We ran r²SCAN on O on As's site in cubic BAs (F-43m) (charge +1, O relaxed off the site) and found that its oxygen–boron separation (2 closest B atoms neighbouring O or its initial position) is 1.48 Å, its O–B stretching force constant for the 2 nearest B atoms among the neighbors of O and of its initial site is 11.1 eV/Å², its distance r(O–B) to the 3rd–4th nearest B (counting atoms neighbouring O or its initial position) is 2.79 Å and its O–B bond-stretching force constant (3rd to 4th closest B atoms among the neighbours of O and of its original site) is -1.2 eV/Å².